First-principles data

- Zn₃MgSe₄ (P4̄3m, No. 215), boron at an interstitial site, alloy with an ordered atomic arrangement: r²SCAN distance from the B atom to its nearest neighbour, Se (charge +3) 1.98 Å, distance from the B atom to its nearest neighbour, Zn (charge +1) 1.96 Å, distance from the B atom to its nearest neighbour, Se (charge 0) 1.88 Å, distance from the B atom to its nearest neighbour, Se (charge -1) 1.94 Å